First-principles data

## Hf-N cleavage by F⁻(aq) in HfF3-NHHf(OH)3 (oxidized Hf nitride surface, cluster model), 3 additional explicit water molecules, 1 M etchant, pathway in which the metal first binds the incoming group
r²SCAN-D4/SMD//B3LYP-D4 results
remark: this method missed its lab check; the change with temperature is unreliable; the metal has fewer neighbors than in many solids, so may react far more easily than its film; the metal may hold too few waters; ωB97M-V's barriers on metals are below measured ones; forms with a further bridge, which can be much lower, were left out
log10 of the pseudo-first-order Eyring rate constant per bond in s⁻¹ at 80 °C and 1 mol/L etchant: -0.4

## Si–N bond cleavage in Si(CH3)3-NHSiH3 (SiCN cluster model) by OH⁻ and N(CH3)4⁺ in aqueous solution, 3 extra explicit H2O, [preassociated etchant] = 1 M, associative mechanism
ωB97M-V/C-PCM//B3LYP-D4 results
remark: this method missed its lab check; the change with temperature is unreliable; ωB97M-V's Si-N barriers are far below those from measured etch rates
log10 of the reaction rate per bond in 1/s from the Eyring equation at 80 °C with the preassociated etchant complex at 1 M: -1.8